Computed values

the gas-phase ion-pair formation e⁻ + TaF5(NHMe2) → TaF4(NHMe2)⁺ + F⁻ + e⁻ was studied in B2GP-PLYP-D3(BJ)//ωB97X-D3(BJ) (remark: not checked against measurements), where its thermochemical onset at 0 K equals 9.16 eV.
Within r²SCAN on r²SCAN+rVV10 geometries, a surface C atom (bonded to 3 H, and to F of the adsorbate; 1.1 Å above the adsorbate-free surface's top heavy atom) beside reacted ClF3 (split into ClF (with no bond to the surface), CH3F (with CH3 from the slab, with no bond to the surface) and F (on Si)) on α-cristobalite SiO2(101) with a surface Si–CH3 density of 4.9 nm⁻² (at a coverage of 0.61/nm²) (remark: other products may be lower) is found to have an atoms-in-molecules (AIM) charge on C in the ground state of 0.47 e and an atoms-in-molecules (AIM) charge on C with the core vacancy present and its charge counted of -0.47 e.